Calculated properties

C3H9HgI3S [P21/c]; r²SCAN+rVV10; electric field gradient Vzz at Hg: 34.3 ×10²¹ V/m²; Hg-site field-gradient asymmetry parameter: 0.36; unsigned quadrupole coupling constant (QCC) of Hg: 321 MHz; highest NQR transition frequency for Hg: 164 MHz
FeNi2Ir [P4/mmm]; DFT-r2SCAN; electric field gradient Vzz at Ir: -2.79 ×10²¹ V/m²; Ir-site field-gradient asymmetry parameter: 0.00; unsigned quadrupole coupling constant (QCC) of Ir: 55.1 MHz; highest NQR transition frequency for Ir: 27.6 MHz
YPdPtSi2 [P4/nmm]; DFT-r2SCAN; electric field gradient Vzz at Pt: 2.59 ×10²¹ V/m²; Pt-site field-gradient asymmetry parameter: 0.00
La5AuSn3 [P6_3/mcm]; DFT-r2SCAN; electric field gradient Vzz at Au: -1.98 ×10²¹ V/m²; Au-site field-gradient asymmetry parameter: 0.00; unsigned quadrupole coupling constant (QCC) of Au: 26.2 MHz; highest NQR transition frequency for Au: 13.1 MHz